{"formula": "cubic PdMn3N", "sg": "Pm-3m", "case": "keeping the Mn3NiN lattice", "xc": "DFT (LDA)", "magnetic moment [μB/atom]": 0.00}